Relaxed structures from a DFT study of Mg on Ga's site next to S on P's site in GaP (F-43m)

They can include metastable forms, forms that only their symmetry keeps from distorting, and reference structures, such as a clean host or a free molecule. Many lattices were held, and may come from another functional. Learned potentials proposed many of the starting structures, and made any amorphous part.

A supercell with the defect (107 Ga, 1 Mg, 107 P and 1 S atoms), relaxed in r2SCAN:
216
Lattice="0 0 16.3558 0 16.3559 0 -16.3559 0 0" pbc="T T T"
Ga -5.47 0 -0.001
Ga -13.631 2.724 -0.001
Ga -8.18 2.726 0
Ga -2.725 2.744 -0.001
Ga -16.353 5.457 -0.001
Ga -5.452 5.455 0
Ga -13.626 8.178 -0.001
Ga -8.177 8.179 -0.002
Ga -2.721 8.179 0.005
Ga -16.322 10.88 0
Ga -10.904 10.9 -0.002
Ga -5.449 10.906 -0.001
Ga -10.905 16.351 0.004
P -4.108 1.382 1.348
P -14.954 12.228 1.307
S -1.455 15.086 1.274
P -14.989 1.355 1.38
P -9.54 1.364 1.361
P -12.268 4.087 1.363
P -6.818 4.092 1.359
P -1.361 4.096 1.364
P -14.992 6.817 1.363
P -9.536 6.81 1.361
P -4.091 6.815 1.362
P -12.254 9.528 1.363
P -6.813 9.542 1.363
P -1.362 9.542 1.365
P -9.543 12.266 1.363
P -4.08 12.264 1.382
P -12.268 14.992 1.363
P -6.822 14.992 1.363
Ga -8.184 0.001 2.728
Ga -10.892 2.737 2.727
Ga -5.465 2.739 2.732
Ga 0.001 2.734 2.725
Ga -13.629 5.454 2.725
Ga -8.178 5.452 2.727
Ga -2.727 5.458 2.729
Ga -16.353 8.184 2.729
Ga -10.898 8.172 2.724
Ga -5.463 8.167 2.728
Ga -13.63 10.904 2.703
Ga -8.18 10.904 2.725
Ga -10.91 13.627 2.728
Ga -5.46 13.631 2.725
Mg -0.026 13.658 2.699
Ga -13.605 0.003 2.759
Ga -2.794 0.066 2.766
Ga -2.727 10.881 2.761
P -12.244 1.386 4.092
P -6.816 1.362 4.089
P -1.345 1.355 4.091
P -14.99 4.09 4.091
P -9.535 4.095 4.091
P -4.088 4.089 4.089
P -12.266 6.816 4.089
P -6.821 6.809 4.091
P -1.362 6.817 4.09
P -9.542 9.541 4.089
P -4.111 9.518 4.091
P -14.994 9.551 4.088
P -1.418 12.229 4.129
P -12.277 12.269 4.087
P -6.815 12.265 4.09
P -9.543 14.992 4.09
P -4.081 14.975 4.093
P -14.953 15.05 4.127
Ga -13.635 8.185 5.446
Ga -10.911 10.91 5.446
Ga -16.321 0.002 5.474
Ga -10.904 0.001 5.456
Ga -5.45 0.001 5.451
Ga -13.626 2.727 5.456
Ga -8.178 2.727 5.454
Ga -2.726 2.723 5.451
Ga -10.904 5.454 5.453
Ga -5.453 5.452 5.454
Ga 0 5.454 5.452
Ga -8.18 8.179 5.453
Ga -2.727 8.178 5.456
Ga -5.452 10.9 5.455
Ga -0.022 10.904 5.453
Ga -8.18 13.63 5.452
Ga -2.727 13.596 5.477
Ga -13.63 13.652 5.452
P -14.99 1.385 6.837
P -9.539 1.365 6.817
P -4.087 1.361 6.814
P -12.265 4.092 6.817
P -6.814 4.088 6.816
P -1.362 4.087 6.813
P -14.992 6.816 6.815
P -9.541 6.816 6.816
P -4.09 6.813 6.817
P -12.268 9.543 6.813
P -6.818 9.539 6.816
P -1.362 9.529 6.827
P -14.995 12.269 6.806
P -9.542 12.266 6.814
P -4.111 12.264 6.838
P -12.255 14.992 6.827
P -6.813 14.992 6.813
P -1.362 14.994 6.813
Ga -13.626 0.001 8.178
Ga -8.177 0.001 8.177
Ga -16.354 2.737 8.189
Ga -10.903 2.727 8.179
Ga -5.452 2.725 8.177
Ga -13.629 5.454 8.177
Ga -8.178 5.453 8.178
Ga -2.727 5.451 8.177
Ga -10.906 8.18 8.176
Ga -5.453 8.177 8.178
Ga -0.002 8.172 8.184
Ga -13.635 10.909 8.171
Ga -8.18 10.903 8.177
Ga -2.727 10.9 8.178
Ga -10.898 13.631 8.183
Ga -5.463 13.628 8.189
Ga 0.002 13.629 8.173
Ga -2.722 16.351 8.176
P -12.265 1.364 9.543
P -6.815 1.364 9.54
P -1.364 1.364 9.541
P -14.99 4.095 9.547
P -9.54 4.09 9.541
P -4.09 4.088 9.54
P -12.266 6.816 9.54
P -6.815 6.815 9.541
P -1.365 6.81 9.545
P -14.992 9.541 9.54
P -9.542 9.54 9.54
P -4.091 9.539 9.543
P -12.267 12.266 9.54
P -6.821 12.264 9.547
P -1.363 12.266 9.539
P -14.992 14.993 9.539
P -9.537 14.995 9.545
P -4.091 14.994 9.541
Ga -16.353 0.001 10.899
Ga -10.905 0.001 10.905
Ga -5.453 0 10.901
Ga -13.628 2.726 10.904
Ga -8.179 2.726 10.903
Ga -2.726 2.726 10.901
Ga -10.904 5.453 10.903
Ga -5.452 5.453 10.903
Ga 0.001 5.453 10.903
Ga -13.629 8.179 10.902
Ga -8.179 8.178 10.903
Ga -2.727 8.179 10.905
Ga -10.905 10.903 10.901
Ga -5.453 10.902 10.903
Ga -0.001 10.903 10.902
Ga -13.63 13.63 10.902
Ga -8.179 13.629 10.903
Ga -2.728 13.627 10.898
P -14.992 1.361 12.266
P -9.541 1.363 12.267
P -4.092 1.366 12.263
P -12.266 4.088 12.267
P -6.815 4.09 12.266
P -1.366 4.092 12.263
P -14.991 6.809 12.26
P -9.54 6.815 12.266
P -4.09 6.815 12.267
P -12.265 9.539 12.264
P -6.814 9.54 12.267
P -1.363 9.542 12.269
P -14.992 12.264 12.267
P -9.535 12.264 12.26
P -4.088 12.267 12.266
P -12.268 14.992 12.268
P -6.818 14.996 12.263
P -1.362 14.991 12.26
Ga -13.632 -0.001 13.633
Ga -8.181 0 13.629
Ga -2.726 0 13.612
Ga -16.349 2.738 13.617
Ga -10.905 2.725 13.63
Ga -5.453 2.727 13.628
Ga -13.628 5.452 13.629
Ga -8.178 5.453 13.629
Ga -2.726 5.454 13.629
Ga -10.903 8.177 13.629
Ga -5.451 8.179 13.63
Ga 0.002 8.167 13.619
Ga -13.627 10.9 13.629
Ga -8.178 10.902 13.628
Ga -2.726 10.905 13.632
Ga -10.893 13.628 13.619
Ga -5.464 13.624 13.617
Ga -0.002 13.629 13.622
P -12.267 1.36 14.995
P -6.818 1.366 14.989
P -1.376 1.38 14.975
P -14.992 4.09 14.993
P -9.541 4.088 14.992
P -4.092 4.092 14.989
P -12.265 6.813 14.991
P -6.814 6.816 14.992
P -1.364 6.815 14.991
P -14.991 9.518 14.971
P -9.539 9.539 14.991
P -4.087 9.541 14.995
P -12.245 12.264 14.97
P -6.815 12.266 14.993
P -1.346 12.264 15.003
P -14.992 14.974 15.002
P -9.541 14.993 14.991
P -4.106 15.007 14.975
Ga -16.317 0.065 16.292
Ga -2.79 13.592 16.293
Ga -10.904 5.451 16.354
Ga -13.607 13.596 16.354
Ga -8.184 13.627 16.354
